Computed values

Task: estimate the r²SCAN result for C<sub>i</sub> in hexagonal TiB<sub>2</sub> (P6/mmm) (other low-energy C site, coordination shell 4 B + 2 Ti, distance to nearest ideal Ti position 1.54 Å).
Answer: nearest C–B separation 1.66 Å and nearest C–Ti separation 1.86 Å